Calculated properties

- amorphous Ga-Zn oxide (Ga:Zn = 1:5), metal atom (of those within 4 Å) whose 1s level changes most at an O vacancy (charge +2): LAK on r2SCAN geometries (remark: such values missed their lab check; a learned potential made the glass; some sites include a lasting rearrangement of the glass) arithmetic mean of the unsigned ⁷¹Ga quadrupole couplings C_Q (eQV_zz/h) at 4 such gallium sites 52.9 MHz, smallest absolute ⁷¹Ga NQCC (C_Q) across 4 sites where that atom is Ga 23.6 MHz, largest magnitude of the ⁷¹Ga quadrupole coupling constant C_Q over 4 sites where the metal is Ga 64.8 MHz, SD (1σ) of absolute ⁷¹Ga C_Q values (4 Ga sites) 19.6 MHz